First-principles data

1. cubic Co in Fm-3m, No. 225, FM: PBEsol on rescaled RPBE geometries net moment 1.6 μB/atom; vs expt.: saturation moment per atom 1.7 μB (close-packed cubic)